First-principles data

formula  system  method  remark  average interatomic distance in the bonds that stretch [Å]
α-cristobalite SiO2(101) with 4.9 single silanols per nm²  band of the symmetric Si-N stretch of N bonded to two C and Si (mixed with the symmetric N-C stretch of CH3 bonded to N; one mode per cell) at the reacting site after the step O-SiMe3* + SiH(NMe2)3 → O-SiH(NMe2)2* + SiMe3(NMe2) (earlier: SiMe3(NMe2) binds at O-H and loses NMe2 as HNMe2), 1.6 nm² cell  rev-vdW-DF2  the product may have lower forms  1.748